DFT results

compound, space group, system, method, remark, result
m-hafnium oxide, -, "Y(Hf)-Lu(Hf) complex, net charge 0 e", r2SCAN, such values missed their lab check, "initial-state O 1s BE shift vs. pristine bulk (one atom, 5.7 Å from defect center) 0.24 eV"
HfZrO4 (HZO), "Pc, #7", "H(i)-La(Hf) complex, -2 charge state, polar o-phase, Hf and Zr ordered on alternate (001) planes", r2SCAN, such values missed their lab check, "initial-state O 1s BE shift vs. pristine bulk (one atom, 2.0 Å from defect center) -0.32 eV; initial-state O 1s BE shift vs. pristine bulk (one atom, 2.1 Å from defect center) -0.47 eV; oxygen 1s initial-state core-level shift (CLS) in binding energy with respect to the pristine crystal, for the one atom with the lower value among 2 inequivalent types 2.4 Å from the center of the defect -0.44 eV; O 1s BE shift vs. defect-free bulk in the initial-state approximation (single atom 2.4 Å from the defect centre, higher-valued of 2 environments at this distance) 0.01 eV; initial-state O 1s BE shift vs. pristine bulk (one atom, 2.9 Å from defect center) -0.43 eV; oxygen 1s initial-state core-level shift (CLS) in binding energy with respect to the pristine crystal, for the one atom with the lower value among 2 inequivalent types 3.1 Å from the center of the defect -0.28 eV"